## HgZnBa4AsP3 (No. 1)
N12 results
remark: doubtful: it includes the strain energy of another functional's geometry
enthalpy of mixing ΔH_mix from the P1 end members Ba4Hg2AsP3 and Ba4Zn2AsP3: 6.443 meV/atom